r2SCAN+rVV10 run on isolated slab with 8 metal-atom layers built from bulk P42/nmc Hf0.5Zr0.5O2 in the (112) orientation, indices based on a 3.6 × 3.6 × 5.2 Å unit cell, layered Hf/Zr ordering, 2 adsorbed H2O per face, 37 Å² surface cell (remark: not checked against measurements; it may have no barrier to the lower form; only metastable) finished: energy above the lowest structure found for this film = 83 meV per cation